First-principles data

Ba2PtSe (barium platinum selenide) in P4/mmm; GLLB-SC; theoretical minimum vertical band gap: 3.134 eV